{"compound": "monoclinic Y3Pd2Cu", "space_group": "P21/m", "method": "DFT (r2SCAN)", "L* (CIELAB colour)": 77, "color coordinate a*": 0.00, "colour coordinate b*": 10, "CIE 1976 a,b chroma": 10}
{"compound": "rhombohedral MnGeF6", "space_group": "R-3", "method": "r²SCAN+U", "mean Bader basin volume V_Bader of Mn [Å³]": 10.0, "mean Bader basin volume V_Bader of Ge [Å³]": 5.4, "mean Bader basin volume V_Bader of F [Å³]": 14.4}